DFT results

ZrNi2Sb (space group P63/mmc) by HSE12 → calculated band gap 0.00 eV
fluorite-type tin dioxide (space group Fm-3m) by r2SCAN+D3(BJ) (remark: doubtful) → calculated band gap 0.87 eV [measured: SnO2 (P42/mnm): band gap = 3.5 eV (approximate)]